First-principles data

| Formula | Symmetry | Theory | Pd-site bond length averaged over the 10 nearest neighbours [Å] |
|---|---|---|---|
| Pt<sub>3</sub>PdSi<sub>4</sub> (platinum palladium silicide) | Pm, No. 6 | DFT-PBEsol | 2.660 |
| ordered PdGe<sub>0.5</sub>Si<sub>0.5</sub> | Cm, No. 8 | DFT (LDA) | 2.665 |
| CoPd<sub>3</sub>Ge<sub>2</sub>Si<sub>2</sub> | Pm, No. 6 | DFT-PBEsol | 2.668 |
| PtPd<sub>3</sub>Si<sub>4</sub> (platinum palladium silicide) | Pm, No. 6 | DFT-PBE | 2.685 |
| ordered Pd<sub>2</sub>Ge<sub>0.5</sub>Si<sub>0.5</sub> | C2/m, No. 12 | DFT-PBEsol | 2.708 |
| HfPd<sub>2</sub>NiSi<sub>4</sub> (hafnium palladium nickel silicide) | Pm, No. 6 | DFT (r2SCAN) | 2.729 |
| PdNiSi<sub>2</sub> (palladium nickel silicide) | Pm, No. 6 | DFT-PBEsol | 2.604 |
| CoPd3GeSi3 | Pm | DFT-PBEsol | 2.644 |
| PtPd3SiGe3 | Pm | DFT-PBEsol | 2.709 |